Computed values

## the gas-phase dissociative electron attachment e⁻ + GaMe2(NC4H8) → GaMe2 + NC4H8⁻, ligand: pyrrolidino
r2SCAN-D4//ωB97X-D3(BJ) results
remark: not checked against measurements
thermochemical threshold Eth(0 K): 2.66 eV